At the RPBE//rev-vdW-DF2 level, the H-transfer step from adsorbed CHCHCHCHCH to the W(110) surface, CHCHCHCHCH* → CHCHCHCHC* + H* shows an activation barrier from the adsorbed reactant of 0.33 eV.

At the PBE0-D3(BJ)/SMD//B3LYP-D4 level, the aqueous cleavage of the Si-O bond of Si(OH)3-OSiH3 (a cluster model of SiO2) by H3PO4 (3 further explicit waters, etchant at 1 mol/L, associative path) (remark: this method missed its lab check) shows a Gibbs energy of the reactant complex relative to the separated reactants (25 °C) of 16.7 kJ/mol, a Gibbs energy of the first transition state relative to the separated reactants (Si-O forms, 25 °C) of 46.9 kJ/mol, a Gibbs energy of the first intermediate relative to the separated reactants (adduct, 25 °C) of 41.4 kJ/mol, a Gibbs energy of the second intermediate relative to the separated reactants (adduct, 25 °C) of 68.3 kJ/mol and a Gibbs energy of the product complex relative to the separated reactants (25 °C) of 24.1 kJ/mol.

According to HSE06-D3(BJ)//r2SCAN+rVV10, the reaction O-H* + MoO2Cl2 → O-MoO2Cl* + HCl on non-crystalline HfO2 with 6.7 surface OH groups per square nanometer (A = 1.19 nm² per cell) (remark: not checked against measurements; one patch of a glass that a learned potential made) has a reaction energy (from the separated reactants to the adsorbed products) of -1.25 eV, a reaction energy (from the separated reactants to the separated products) of -0.88 eV and a desorption energy of the gaseous product of 0.37 eV.

At the harmonic transition-state theory on RPBE//rev-vdW-DF2 level, dissociation of surface-bound cyclo[CH2CH2CH2CH2CH] into cyclo[CH2CH2CH2CHCH]* and H* on TaSi2(10-12) terminated by Si shows a log10 of the forward rate constant in s⁻¹ (200 °C) of 1.8, a log10 of the forward rate constant in s⁻¹ (300 °C) of 3.7, a log10 of the forward rate constant in s⁻¹ (400 °C) of 5.1 and a log10 of the backward rate constant in s⁻¹ (300 °C, per site at unit coverages) of 6.8.